DFT results

ωB97M-V//r2SCAN+rVV10 predicts that the reaction Zr* + 4 F* + 4 C2H6(g) → Zr vacancy + Zr(C2H5)4(g) + 4 HF(g) at a top Zr atom (originally bonded to already come out onto the surface, 6.4 Å from its site, and has 6 F) on fluorinated monoclinic ZrO2(-111) surface at a F coverage of 18.0 nm⁻² (1.33 nm² cell of a rebuilt version of the surface) (remark: r2SCAN+rVV10 missed its lab check on which materials etch; the surface has many rebuilt forms, and lower ones may exist; the surface is metastable, as it has a lower form) has a ΔE_rxn per atom removed (overall reaction) of 12.72 eV.
rev-vdW-DF2//r2SCAN+rVV10 gives the etch reaction ScF3(s) + 2 CH4(g) → ScF(CH3)2(g) + 2 HF(g) of bulk ScF3 [Pm-3m] (remark: only r2SCAN+rVV10 has a lab check's verdict) a ΔE_rxn per atom removed (overall reaction) of 8.55 eV.